First-principles data

## amorphous 5:1:3 indium-gallium-zinc oxide, O atom (of a hydroxyl; neighbours In at 2.17 Å (which has 6 O), In at 2.24 Å (6 O), In at 2.34 Å (6 O); H at 0.973 Å; 0.97 Å from the defect) at an O vacancy holding two H (charge +2; as one H on metal and a hydroxyl; the missing O was bonded to 3 In and 1 Zn; nearest metals In at 2.0 Å, In at 2.5 Å, In at 2.6 Å, Zn at 2.6 Å and In at 3.6 Å)
LAK on r²SCAN geometries results
remark: such values missed their lab check; a learned potential made the glass
C_Q (e²qQ/h) of ¹⁷O: -6.24 MHz
asymmetry parameter η of the electric field gradient tensor: 0.29

## NbF$_{5}$* + SiH$_{3}$* → NbF$_{4}$* + SiH$_{3}$F* step on the (10-12) surface of NbSi$_{2}$ with Si termination
harmonic transition-state theory on r²SCAN+rVV10//rev-vdW-DF2 results
remark: the same calculation in rev-vdW-DF2 missed its lab check on barriers; the saddle is only one stage's, and another may be higher; a lower path, on which other bonds change too, may exist; DFT didn't follow the whole path
log10 of the forward rate constant in s⁻¹ at 200 °C, per site at unit coverages: 2.3
log10 of the forward rate constant in s⁻¹ at 300 °C, per site at unit coverages: 4.2
log10 of the forward rate constant in s⁻¹ at 400 °C, per site at unit coverages: 5.5
log10 of the reverse reaction rate per site in s⁻¹ at unit coverages and 300 °C: -1.0

## bare Ru(0001) slab, reacted RuCpEt(CO)2 (split into C8H10ORu (on Ru) and CO (on Ru)), coverage 0.99 per nm²
r²SCAN on r²SCAN+rVV10 geometries results
remark: other products may be lower
adsorbate-modified work function: 4.18 eV

## the reaction CH4* → CH3* + H* on Pt(111)
optB88-vdW//rev-vdW-DF2 results
remark: the same calculation in rev-vdW-DF2 missed its lab check
forward barrier E$_{a}$,fwd, referenced to the adsorbed reactant: 0.78 eV
E$_{TS}$ relative to the gas-phase reactant: 0.59 eV

## the gas-phase dissociative electron attachment e⁻ + CH3CHF2 → CH3CHF + F⁻, parent molecule: 1,1-difluoroethane
B2GP-PLYP-D3(BJ)//ωB97X-D3(BJ) results
remark: not checked against measurements
thermochemical reaction threshold ΔE(0 K): 1.72 eV

## gallium mononitride in P6$_{3}$mc, wurtzite structure, in tension along [0001], other stresses relaxed
r²SCAN results
dilatation at 13.4% applied strain in tension: 10.5 %
dilatation at 15% applied strain in tension: 12.3 %
dilatation at 17.5% applied strain in tension: 15.6 %

## Σ99 (771)[1-10] symmetric tilt grain boundary in diamond-cubic Si
HSE06 results
remark: not checked against measurements; a lower structure may exist; may depend on the cell's size
interfacial energy of the grain boundary: 0.512 J/m2

## polar orthorhombic (Pca21) ZrO2 with Sc on 6.25% of the cation sites and compensating vacancies on 1.56% of the O sites, stress-free, one quasi-random Zr30Sc2O63 cell, uniform polarization reversal with the polar and spacer layers swapping roles
r²SCAN+rVV10 results
remark: not checked against measurements
switching barrier E$_{b}$: 35.7 meV per formula unit
energy of the polarization-reversed state with respect to the starting state, for a fixed dopant arrangement: 13.1 meV per formula unit
c-axis spontaneous polarization, half the polarization change on switching: 49.2 μC cm⁻²

## Nb(110) whose terrace holds 3.3 F atoms per nm², etch step *NbF3 + *F → NbF4(g) (the Nb is an adatom, and takes F from the terrace), 1.23 nm² cell
r²SCAN+rVV10 results
remark: not checked against measurements; the initial surface has a lower form; the open-shell product is less sure
ΔE$_{rxn}$ including desorption of the products: 3.74 eV

## a-SiO$_{2}$ with a surface OH coverage of 4.1 per nm², reaction [CH3O3S]* + HfCl4 → Cl* + [CH3O3S]HfCl3 at a full inhibitor layer of methanesulfonic acid (bound by MeSO3H + OH* → CH3SO3* + H2O; 3.4 per nm²), 1.45 nm² cell
r²SCAN+rVV10 results
remark: one patch of a glass that a learned potential made; the slab has a lower form
atoms-in-molecules (AIM) charge of the reacting Si atom at the transition state: 3.29 e
atoms-in-molecules (AIM) charge of the reacting O atom at the transition state: -1.47 e
atoms-in-molecules (AIM) charge of the reacting Hf atom at the transition state: 2.57 e
atoms-in-molecules (AIM) charge of the reacting Cl atom at the transition state: -0.71 e

## 2H-tungsten(IV) sulfide, Fe at an interstitial site
r²SCAN+rVV10 with HSE06 band edges results
remark: a lower state may be missing
maximum stable charge state: 1 e

## sinoite (disilicon dinitride oxide), F-for-O substitution complexed with the N vacancy, charge -1, spin 1/2, about C1 symmetry, nucleus: Si with 1 O at 1.63 Å and 3 N at 1.72 to 1.73 Å, 2.99 Å from the atom with the most spin
DD-PBE0 on HSE06 geometries results
integrated spin magnetization in the atom's Voronoi volume: 0.012 electrons